First-principles data

## GeSi3O8 (space group C2/m, #12), N_O (site 2 of 3), 4.17% N
DFT-PBEsol results
total magnetic moment per cell: 1 μB
highest spin moment of any atom: 0.541 μB

## ferroelectric orthorhombic HfO2, Nb_Hf, 25% Nb
BLYP results
total magnetic moment per cell: 1 μB
highest spin moment of any atom: 0.441 μB

## InGaSeTe (space group P-6m2, #187), Ge_Ga, under -0.5% of biaxial strain in the (0001) plane (on the ordered crystal's own axes), 1 in 8
PBEsol+D3 results
remark: doubtful: the moment doesn't fit the electron count, so bands are partly filled on this k-mesh
total magnetic moment per cell: 0.609 μB
highest spin moment of any atom: 0.128 μB

## SnGe2Si3N8 (space group Pm), Al substituting for Si (site 2 of 3), 1 in 9
PBEsol+D3(BJ) results
remark: doubtful: the moment doesn't fit the electron count, so bands are partly filled on this k-mesh
total magnetic moment per cell: 0.747 μB
highest spin moment of any atom: 0.136 μB

## γ-SnF2, In_Sn, 1 in 8
DFT-PBEsol results
total magnetic moment per cell: 1 μB
highest spin moment of any atom: 0.290 μB

## BAl3N4 (space group P-43m, #215), Hg_B, 1 in 4
PBE+D3(BJ) results
remark: doubtful: the moment doesn't fit the electron count, so bands are partly filled on this k-mesh
total magnetic moment per cell: 0.539 μB
highest spin moment of any atom: 0.044 μB

## 3R-CuAlO2, Mn_Cu, 1 in 7
DFT-r2SCAN results
total magnetic moment per cell: 4 μB
highest spin moment of any atom: 3.870 μB

## AlGa3N4 (space group P3m1, #156), neutral Vac_Ga (site 2 of 3), 32-atom cell
DFT-PBEsol results
remark: doubtful: the moment doesn't fit the electron count, so bands are partly filled on this k-mesh
total magnetic moment per cell: 2.757 μB
highest spin moment of any atom: 0.467 μB

## NiPS3 (space group C2/m, #12), neutral Vac_S (site 1 of 2), 30-atom cell
DFT (LDA) results
total magnetic moment per cell: 0.014 μB
highest spin moment of any atom: 0.826 μB

## BaCO3 (space group C2/m, #12), B_C, 25% B
DFT-r2SCAN results
remark: doubtful
total magnetic moment per cell: 1 μB
highest spin moment of any atom: 0.312 μB

## alpha-AlF3 (space group R-3c, #167), neutral Vac_F, 32-atom cell
DFT-PBE results
total magnetic moment per cell: 1 μB
highest spin moment of any atom: 0.077 μB

## rutile NiF2 (space group P42/mnm), neutral Ni vacancy, 24-atom cell
DFT-PBEsol results
remark: doubtful: the moment doesn't fit the electron count, so bands are partly filled on this k-mesh
total magnetic moment per cell: 2.298 μB
highest spin moment of any atom: 1.632 μB

## NaCl-type GdSb, neutral Gd_i, 32-atom cell
DFT-r2SCAN results
total magnetic moment per cell: 121 μB
highest spin moment of any atom: 7.207 μB

## BaTiO3 (space group Pm, #6), neutral Vac_O (next to 1 Ti), 30-atom cell
DFT-PBEsol results
remark: doubtful: the moment doesn't fit the electron count, so bands are partly filled on this k-mesh
total magnetic moment per cell: 1.152 μB
highest spin moment of any atom: 0.090 μB

## Sc2GeSiO7 (space group Cm), N substituting for O (site 3 of 5), 14.3% N
mBJ results
total magnetic moment per cell: 1 μB
highest spin moment of any atom: 0.616 μB

## MgCo4O8 (space group R3m, #160), neutral Vac_Co (4-fold site), 26-atom cell
DFT-PBEsol results
total magnetic moment per cell: 11 μB
highest spin moment of any atom: 2.543 μB